- Zr adatom on free-standing 1H-MoS2 monolayer with a θ = 21.8° 5-7 tilt GB featuring Mo-Mo bonds, at the site where it adsorbs: r2SCAN+rVV10 Bader charge of Zr 1.54 e, Hirshfeld moment of Zr 0.48 μB, net spin moment 2 μB, shortest Zr-S distance 2.44 Å, shortest Zr-Mo distance 2.70 Å
- hydroxylated monoclinic ZrO2(-111), with 4.5 bridging OH per nm², surface Zr atom (bonded to 6 O; 1.8 Å below the adsorbate-free surface's top heavy atom) beside intact adsorbed Ta(NMe2)5, coverage 0.75 per nm²: r2SCAN on r2SCAN+rVV10 geometries (remark: at best metastable, as a reacted form is lower; a bond of the surface opens) Bader charge of Zr (ground state) 2.61 e
- clean (010)-oriented NiSi surface (Pnma convention, b shorter than a and c), Zr atom (bonded to 4 N, and to Ni and Si of the surface) of intact adsorbed Zr(NMe2)4, at a coverage of 0.44/nm²: r2SCAN on r2SCAN+rVV10 geometries (remark: the thin slab distorts; the surface is metastable, as it has a lower form; partly dissociated, with a bond stretched by over 18%) Bader charge of Zr (ground state) 2.23 e, Bader charge of Zr (with the core hole, counting its charge) 1.90 e, adsorbate's gain of Bader electrons with the core hole (which overstates the charge transfer) 1.04